Computed values

1. low-density amorphous InGaZnO$_{4}$ (4.75 g/cm³), H atom (neighbours In at 1.82 Å (which has 4 O), In at 2.11 Å (5 O); nearest O at 2.71 and 2.85 Å) at an O vacancy holding one H (charge +1; as H on metal; the missing O was bonded to 2 In and 1 Zn; nearest metals In at 1.7 Å, In at 2.4 Å, Ga at 3.1 Å, Zn at 3.3 Å and In at 3.6 Å): LAK on r²SCAN geometries (remark: such values missed their lab check, which had only other elements; a learned potential made the glass) quadrupole coupling C_Q of ²H 0.040 MHz, field-gradient asymmetry η 0.63
2. a-InGaZnO (In:Ga:Zn = 5:1:3), H atom (of a hydroxyl; nearest O at 0.975 and 2.15 Å; its O has Zn at 2.02 Å (which has 4 O), In at 2.30 Å (5 O), In at 2.55 Å (6 O)) at interstitial H (charge -1; as a hydroxyl; nearest metals Zn at 2.6 Å, In at 2.6 Å, Zn at 3.0 Å, In at 3.0 Å and In at 3.2 Å): HSE06 on r²SCAN geometries (remark: such values missed their lab check, which had only other elements; a learned potential made the glass; it may ionize in a larger cell; metals trap two of the electrons, and in HSE06 such forms are almost never as stable as charge +1; includes a lasting rearrangement of the glass) quadrupole coupling C_Q of ²H 0.274 MHz, field-gradient asymmetry η 0.01
3. a-InGaZnO (In:Ga:Zn = 10:1:1), H atom (neighbours In at 1.81 Å (which has 4 O), In at 2.14 Å (5 O), In at 2.38 Å (5 O); nearest O at 2.43 and 2.78 Å) at an O vacancy holding one H (charge -1; as H on metal; the missing O was bonded to 4 In; nearest metals In at 2.2 Å, In at 2.2 Å, In at 2.2 Å, In at 2.3 Å and In at 3.6 Å): LAK on r²SCAN geometries (remark: such values missed their lab check, which had only other elements; a learned potential made the glass; it may ionize in a larger cell; metals trap two of the electrons, and in HSE06 such forms are almost never as stable as charge +1) quadrupole coupling C_Q of ²H 0.056 MHz, field-gradient asymmetry η 0.30
4. a-InGaZnO (In:Ga:Zn = 2:1:1), H atom (neighbours In at 1.75 Å (which has 5 O); nearest O at 2.58 and 2.66 Å) at interstitial H (charge -1; as H on metal; nearest metals In at 1.8 Å, Ga at 2.6 Å, Zn at 2.7 Å, Zn at 2.7 Å and In at 2.7 Å): r2SCAN meta-GGA (remark: such values missed their lab check, which had only other elements; a learned potential made the glass; usually not the lowest form at this charge; includes a lasting rearrangement of the glass) quadrupole coupling C_Q of ²H 0.055 MHz, field-gradient asymmetry η 0.09
5. a-InGaZnO (In:Ga:Zn = 5:1:6), H atom (neighbours Zn at 1.58 Å (which has 3 O), In at 2.24 Å (3 O); nearest O at 2.40 and 2.73 Å) at an O vacancy holding one H (charge -1; as H on metal; the missing O was bonded to 2 In and 2 Zn; nearest metals Zn at 1.8 Å, In at 2.0 Å, Zn at 2.3 Å, In at 2.7 Å and In at 3.7 Å): LAK on r²SCAN geometries (remark: such values missed their lab check, which had only other elements; a learned potential made the glass; it may ionize in a larger cell; metals trap two of the electrons, and in HSE06 such forms are almost never as stable as charge +1) quadrupole coupling C_Q of ²H 0.060 MHz, field-gradient asymmetry η 0.31
6. a-InGaZnO (In:Ga:Zn = 2:3:1), H atom (of a hydroxyl; nearest O at 0.969 and 1.94 Å; its O has Ga at 2.05 Å (which has 5 O), Ga at 2.09 Å (6 O), In at 2.38 Å (5 O)) at interstitial H (charge -1; as a hydroxyl; nearest metals Ga at 2.3 Å, Ga at 2.4 Å, Ga at 2.5 Å, In at 2.5 Å and In at 2.8 Å): LAK on r²SCAN geometries (remark: such values missed their lab check, which had only other elements; a learned potential made the glass; it may ionize in a larger cell; metals trap two of the electrons, and in HSE06 such forms are almost never as stable as charge +1) quadrupole coupling C_Q of ²H 0.278 MHz, field-gradient asymmetry η 0.03
7. a-InGaZnO (In:Ga:Zn = 4:2:3), H atom (of a hydroxyl; nearest O at 1.005 and 1.69 Å; its O has Zn at 1.97 Å (which has 4 O), In at 2.15 Å (5 O), Zn at 2.24 Å (4 O)) at interstitial H (charge +1; as a hydroxyl; nearest metals Zn at 2.4 Å, In at 2.5 Å, Zn at 2.6 Å, In at 2.7 Å and Ga at 3.0 Å): r2SCAN meta-GGA (remark: such values missed their lab check, which had only other elements; a learned potential made the glass) quadrupole coupling C_Q of ²H 0.183 MHz, field-gradient asymmetry η 0.08
8. a-InGaZnO (In:Ga:Zn = 3:1:2), H atom (of a hydroxyl; nearest O at 0.999 and 1.68 Å; its O has In at 2.20 Å (which has 6 O), In at 2.23 Å (6 O), In at 2.27 Å (5 O)) at interstitial H (charge +1; as a hydroxyl; nearest metals In at 2.6 Å, In at 2.6 Å, In at 2.7 Å, Ga at 2.8 Å and Ga at 2.9 Å): LAK on r²SCAN geometries (remark: such values missed their lab check, which had only other elements; a learned potential made the glass) quadrupole coupling C_Q of ²H 0.191 MHz, field-gradient asymmetry η 0.07